compound & system & theory & remark & energy with respect to surface-adsorbed H [eV] \\
\hline
H absorbed interstitially just under the Si-terminated Mo3Si(110) surface & the most weakly bound atom of an adsorbed layer of 10.3 H atoms/nm² (7 per cell), with the others left on the surface, most stable site 2.15 to 4.3 Å deep & RPBE on rescaled rev-vdW-DF2 geometries & the same calculation in rev-vdW-DF2 missed its lab check on pure metals & 1.09 \\